First-principles data

Formula  Space group  Case  Method  Remark  DOS within ~0.2 eV of EF [states/eV per atom]
Cu4In3Sn3  P3m1  on the lattice of Au4In3Sn3  PBEsol  doubtful  0.378